Computed values

| crystal | system | method | peak restoring force on the SiCl3 group [eV/Å] | SiCl3 displacement along the outward normal at peak force [Å] | emission angle θ with respect to the surface normal as the SiCl3 comes clear [deg] | parallel kinetic energy E∥ of SiCl3 on clearing the surface [eV] | E_kin (rot. + vib.) of the outgoing SiCl3 as it escapes the surface [eV] | kinetic energy of the substrate when the SiCl3 group clears the surface [eV] |
|---|---|---|---|---|---|---|---|---|
| clean Si(100)-p(2×2) (buckled dimers) + 6.8 HCl/nm² | recoil ejection of SiCl3 from the surface, one run with SiCl3 recoiling as a unit at an initial 4.343 eV along the outward normal, bound to the surface by 1 Si–Si bond, its Si starting 1.03 Å below the uppermost atom, 1.18 nm² supercell at 0 K | r2SCAN molecular dynamics | 2.14 | 1.48 | 25 | 0.02 | 0.10 | 0.98 |